polar orthorhombic Hf0.5Zr0.5O2 (space group 29) with cation-site Sc at 12.5% and compensating O vacancies on 3.12% of the O sublattice, (001) film at 0% biaxial strain, one quasi-random Hf14Zr14Sc4O62 cell, uniform polarization reversal with the polar and spacer layers swapping roles by r2SCAN (remark: not checked against measurements) -> energy barrier to polarisation reversal, ΔE_b 38.1 meV per formula unit, relative energy of the reversed state (initial state = 0, dopants not redistributed) 26.6 meV per formula unit, P_sp (half the switching charge along c) 39.5 μC/cm2
interstitial H near the interface of Al2O3 on Si(001), 0.2 Å into the amorphous Al2O3 from interface 1, the upper (001) face of Si against Al2O3, bonded to 1 O at charge +1, bonded to 1 Si at charge -1 by HISS (remark: one site in one model; shallow levels aren't counted; includes a wider rearrangement of the stack; its depth differs with its charge) -> ground-state charge state in the p-type limit (E_F at the Si VBM) 1 e, defect charge state with the Fermi level at the Si conduction band edge -1 e
HfF4 (100), ligand transfer F* + AlCl(CH3)2 → CH3* + AlFCl(CH3), which hands CH3 to a top Hf atom (originally bonded to 6 F; already with 2 CH3 in place of as many F), 1.52 nm² cell by rev-vdW-DF2//r²SCAN+rVV10 (remark: r2SCAN+rVV10 missed its lab check on barriers; a lower path may exist; other bonds change too; the barrier may be largely the molecule's release from another site) -> activation energy of the reverse reaction, measured from the adsorbed products 1.13 eV
cubic GaAs, Co interstitial, charge +1, spin 1, about Td symmetry, nucleus: As with 4 Ga at 2.47 to 2.49 Å and 1 Co at 2.83 Å, 2.83 Å from the atom with the most spin, mean of 6 alike by HSE06 (remark: the isotropic part lacks core polarization; in a test radical the isotropic part was over 25% off the all-electron value) -> ⁷⁵As isotropic hyperfine coupling constant a_iso 36.4 MHz, ⁷⁵As dipolar hyperfine coupling A_dip (A∥ = A_iso + 2A_dip) 1.81 MHz
[CH3][N]1[Si]2[N]([CH3])[C]12[CH3]* → cyclo[C(CH3)N(CH3)SiN(CH3)]* over Ni(111) by r²SCAN+rVV10//rev-vdW-DF2 (remark: not checked against measurements) -> Δ_rE for separately adsorbed species 0.35 eV
manganese at the symmetric [001] tilt boundary Σ13 (510) of bcc molybdenum, substituting for Mo, 3.95 solute atoms per nm² by r2SCAN (remark: the functionals differ on the solute's moment) -> Mn solute magnetic moment 2.66 Bohr magnetons
amorphous oxide of Ga and Zn in the atomic ratio 1:1, Zn atom (bonded to 4 O; 3.85 Å from the defect) at an O vacancy holding two H (charge 0; as two H on metals; the missing O was bonded to 2 Ga and 1 Zn; nearest metals Ga at 1.8 Å, Ga at 2.1 Å, Zn at 2.1 Å, Ga at 3.5 Å and Zn at 3.7 Å) by LAK on r²SCAN geometries (remark: such values missed their lab check; a learned potential made the glass) -> ⁶⁷Zn quadrupolar coupling constant C_Q 22.0 MHz
amorphous oxide of In and Zn in the atomic ratio 5:1, In atom (bonded to 6 O at 2.12 to 2.28 Å), defect-free, quenched sample 7 by HSE06 on r²SCAN geometries (remark: such values missed their lab check, which had only other elements; a learned potential made the glass) -> C_Q(¹¹⁵In) -155 MHz
reaction Ni(Cp)* + H* → Ni* + CpH* on Ni/Si-terminated NiSi(010) (axes b < a < c) by harmonic transition-state theory on r²SCAN+rVV10//rev-vdW-DF2 (remark: the same calculation in rev-vdW-DF2 missed its lab check on barriers; the surface itself rearranges; the saddle is only one stage's, and another may be higher; DFT didn't follow the whole path) -> log10 of the forward rate coefficient in s⁻¹ per surface site at 200 °C, for unit coverages of the reactants 2.5, log10 of the forward rate coefficient in s⁻¹ per surface site at 300 °C, for unit coverages of the reactants 4.2, log10 of the forward rate coefficient in s⁻¹ per surface site at 400 °C, for unit coverages of the reactants 5.5, log10 of the reverse rate coefficient in s⁻¹ per surface site at 300 °C, for unit coverages of the reacting species 3.5
pristine p(2×2)-reconstructed Ge(100) with buckled dimers, Al atom (in C2H6Al; bonded to 2 C, and to 2 Ge of the surface) of the adsorbed product of the step AlMe3 → AlMe2* + Me*, coverage 0.78 per nm² by r²SCAN ΔSCF on r²SCAN+rVV10 geometries (remark: not checked against measurements; the product may have lower forms) -> core-level shift (CLS) of Al 2p3/2 relative to aluminum coordinated to 3 C in the free AlMe3 molecule -2.08 eV, initial-state part of the Al 2p3/2 shift relative to Al bonded to 3 C in gaseous AlMe3 0.71 eV, screening contribution to the Al 2p3/2 binding-energy shift relative to gas-phase TMA (Al bonded to 3 C) -2.79 eV
HfO2 in Pca21, orthorhombic, defect pair of a C substitutional on O and a Ta substitutional on Hf, charge 0, spin 1/2, on the O site with 3 Hf at a mean 2.10 Å, about C1 symmetry by HSE06 (remark: this charge is never the stable one; the electron may be partly the host's own) -> summed spin population Σρ(C) 0.67 electrons, summed spin population Σρ(Hf) 0.02 electrons, summed spin population Σρ(O) 0.23 electrons, summed spin population Σρ(Ta) 0.08 electrons
Si-Si bond cleavage in Si(OH)3-SiH2SiH3 (a cluster model of silicon) by HF in aqueous solution, 3 further explicit waters, etchant at 1 mol/L, associative path by ωB97M-V/SMD//B3LYP-D4 (remark: this method missed its lab check) -> electronic energy of the entrance-channel complex relative to the separated-reactant asymptote -34.6 kJ/mol, electronic energy of the first transition state (Si-F bond formation) relative to the separated reactants -11.5 kJ/mol, electronic energy of INT1 (adduct) relative to the isolated reactants -34.4 kJ/mol, ΔE_el(TS2, Si–Si cleavage) vs. separated reactants 8.9 kJ/mol, electronic energy of the bond-cleaved second intermediate (new substituent at the center) measured from the reactants at infinite separation -9.4 kJ/mol, ΔE_elec of the third TS (2 H transfers) relative to the isolated reactants 3.5 kJ/mol
A-type La2O3, defect pair of an Al substitutional on La and an O vacancy defect, charge -2, spin 1, on the O site with 4 La at a mean 2.39 Å, about C1 symmetry, nucleus: La with 7 O at 2.32 to 2.78 Å, 3.84 Å from the atom with the most spin by HSE06 (remark: the ground state is unsure; probably depends on the cell's size) -> spin density integrated over the atom's Voronoi cell 0.009 electrons, PAW-sphere s spin population of the atom 0.001 electrons, atomic d spin population ρ_d (PAW sphere) 0.005 electrons, f component of the site's PAW-sphere spin magnetisation 0.003 electrons
aqueous cleavage of the Si-O bond of Si(OH)3-OC(O)CH3 (a cluster model of deposited SiO2) by F⁻, 3 further explicit waters, etchant at 1 mol/L, associative path by DLPNO-CCSD(T)/CBS//B3LYP-D4 plus ωB97M-V/SMD solvation (remark: this method missed its lab check) -> free energy of the pre-reaction complex with respect to the isolated reactants at 25 °C 11.7 kJ/mol, relative Gibbs energy of TS1 (Si-F formation, 25 °C, separated reactants taken as zero) 31.0 kJ/mol, G(adduct intermediate) − G(separated reactants) at 25 °C -9.0 kJ/mol, ΔG of TS2 vs. separated reactants (Si–O cleavage, 25 °C) -2.9 kJ/mol, ΔG(separated reactants → product complex) at 25 °C -21.1 kJ/mol
h-BN, defect pair of a Mg substitutional on B and an O substitutional on N, at the measured lattice, charge +1, spin 1/2, about Cs symmetry by PBEsol on HSE06 geometries -> summed spin population Σρ(B) 0.05 electrons, summed spin population Σρ(Mg) 0.00 electrons, summed spin population Σρ(N) 0.94 electrons, summed spin population Σρ(O) 0.00 electrons
TiN in Fm-3m, cubic, in shear on (111) along [11-2], other stresses relaxed by PBEsol -> true shear stress at a shear strain of 1.4% 3.20 GPa, true shear stress at a shear strain of 3.5% 7.89 GPa, true shear stress at a shear strain of 7% 15.5 GPa, true shear stress at a shear strain of 10.5% 22.9 GPa, true shear stress at a shear strain of 14% 29.5 GPa
loss of one Cl atom from adsorbed Al(CH3)Cl2 to the surface, forming Al(CH3)Cl* and Cl*, on Al-terminated Ni2Al3(10-11) by optB88-vdW//rev-vdW-DF2 (remark: the same calculation in rev-vdW-DF2 missed its lab check) -> activation energy from the adsorbed reactant 0.38 eV, E_TS − E(gas-phase reactant) -2.07 eV
H-terminated Si(110) (one H per surface Si atom), etch step (*Si)(*SiH)2Si• + CH2F2(g) → (*Si)(*SiH)2SiF + CH2F(g) (the dangling bond taking F from CH2F2), 1.25 nm² cell by r²SCAN+rVV10 -> dipole change Δμ per cell along the outward surface normal (TS minus starting surface) 0.24 e Å, q_Hirshfeld(reacting Si, TS) 0.08 e, q_Hirshfeld(reacting C, TS) 0.12 e, q_Hirshfeld(reacting F, TS) -0.14 e, Δμ_⊥ per cell (outward positive, post-step minus pre-step surface, any gas product gone) -0.09 e Å
Si0.5Ge0.5(100)-(2×1), with one Cl on each dimer atom, Al atom (in C4H10Al; bonded to 2 C, and to Cl of the surface) of reacted AlEt3 (split into C4H10AlCl (with Cl from the slab, with no bond to the surface) and C2H5 (on Si)), coverage 0.82 per nm² by PBEsol ΔSCF on r²SCAN+rVV10 geometries (remark: not checked against measurements; one random arrangement of the alloy; other products may be lower) -> Al 2p3/2 CLS (reference: Al coordinated to 3 C in a free Et3Al molecule) -0.50 eV
β-Ga2O3 in C2/m, monoclinic, defect pair of a Zr substitutional on Ga and an O vacancy defect, on the Ga site with 6 O neighbours at a mean 2.00 Å and the O site with 3 Ga neighbours at a mean 1.87 Å, net spin 1 μB at charge +2 and 0 μB at charge +1, in a metastable form at charge +2 by DD-r²SCAN + one-dimensional multiphonon theory with HSE06 coupling (remark: one charge is never the lowest (negative U); the pair isn't bound at some charges; the host also self-traps holes; the repulsion is overstated; such values missed their lab check badly, and real capture can be far faster) -> direct MPE hole capture cross section at 300 K (initial charge +1) 2.4e-22 cm²
half-monolayer (2×1) phase of O in triply coordinated sites on W(110), Zn atom (in C2H5Zn; bonded to C, and to 3 W of the surface) of the adsorbed product of the step ZnEt2 → ZnEt* + Et*, coverage 0.88 per nm² by r²SCAN ΔSCF on r²SCAN+rVV10 geometries (remark: its lab check passed, but had no case like this; its calibration, in a metal, may not carry over; the product may have lower forms) -> binding energy of the Zn 2p3/2 photoemission line (zero at the Fermi level, calibrated using one measured line) 1021.37 eV
aqueous reaction CH3C(O)OOH + SiF3(Si(GeH3)3) → CH3COOH + SiF3(OSi(GeH3)3), undissociated molecules at 1 mol/L in pure water, no explicit solvent by LC-ωPBE-D3(BJ)/SMD//B3LYP-D4 (remark: checked against only a few measurements) -> free energy of reaction ΔG_r (T = 25 °C) -494.0 kJ/mol
gas-phase dissociation FeCpEt(CO)2 → FeCpEt(CO) + CO by B2GP-PLYP-D3(BJ)//ωB97X-D3(BJ) (remark: not checked against measurements; a ground state's spin is unsure) -> bond dissociation energy (BDE) at 0 K 1.70 eV
wurtzite GaN, nitrogen vacancies, charge +3 by HSE06 (partly with r²SCAN force constants) + T-matrix (remark: not checked against measurements; the defect's scattering is probably a little low; a charged defect's resonance can depend on the cell's size; a lower structure may have been missed; this charge state may not be the stable one) -> lowest-lying phonon scattering resonance frequency, phase-shift derived, sharp or broad 3.4 THz